Formula	Symmetry	Theory	Index of refraction computed with r²SCAN	Birefringence Δn (r2SCAN)
tetraphosphorus heptaoxide	P1, No. 1	r2SCAN, on the structure from HSE06, of the electrons alone, at long wavelengths	1.593	0.149
Rb₃TaO₄	Cmc2₁, No. 36	r2SCAN, on the structure from r2SCAN+rVV10, of the electrons alone, at long wavelengths	1.608	0.007
osarsite (OsAsS)	P2₁/c, No. 14	r2SCAN, on the structure from r2SCAN, of the electrons alone	3.976	0.194
cubic lithium zinc antimonide	-	r2SCAN, on the structure from HSE06, of the electrons alone, at long wavelengths	3.867	0.000
lithium metatitanate	Imm2, No. 44	r2SCAN, on the structure from HSE06, of the electrons alone, at long wavelengths	2.130	0.385
Mg₈H₁₅F	Cm, No. 8	r2SCAN, on the structure from HSE06, of the electrons alone, at long wavelengths	1.559	0.200
NaLuTi₂O₆	R3, No. 146	r2SCAN, on the structure from HSE06, of the electrons alone, at long wavelengths	2.120	0.195
KNaSe₃	Cmc2₁, No. 36	r2SCAN, on the structure from PBE, of the electrons alone	2.464	1.077